Calculated properties

r²SCAN run on CaLa2Bi2 (space group #139) finished: ratio of the second-greatest to the greatest of the three principal plasma energies = 1, share of sunlight that a flat surface absorbs = 62 %, transmittance of daylight through a film 10 nm thick = 36 %, plasmonic quality −ε1/ε2 at 633 nm = 0.00, reflectance at 633 nm = 33 %, contrast of the reflectance between polarisations at 633 nm = 0 points
r2SCAN+rVV10 run on BiIn2Te3 (space group #71) finished: ratio of the second-greatest to the greatest of the three principal plasma energies = 0.86, share of sunlight that a flat surface absorbs = 36 %, transmittance of daylight through a film 10 nm thick = 18 %, plasmonic quality −ε1/ε2 at 633 nm = 0.16, reflectance at 633 nm = 60 %, contrast of the reflectance between polarisations at 633 nm = 12 points
r2SCAN+rVV10 run on Zr2CuSb3 (space group #115) finished: ratio of the second-greatest to the greatest of the three principal plasma energies = 1, share of sunlight that a flat surface absorbs = 49 %, transmittance of daylight through a film 10 nm thick = 31 %, plasmonic quality −ε1/ε2 at 1064 nm = 0.00, reflectance at 1064 nm = 56 %, contrast of the reflectance between polarisations at 1064 nm = 0 points
r²SCAN run on La5GaSn2 (space group I4/mcm) finished: ratio of the second-greatest to the greatest of the three principal plasma energies = 0.61, share of sunlight that a flat surface absorbs = 48 %, transmittance of daylight through a film 200 nm thick = 0.00 %, plasmonic quality −ε1/ε2 at 555 nm = 0.00, reflectance at 555 nm = 50 %, contrast of the reflectance between polarisations at 555 nm = 2 points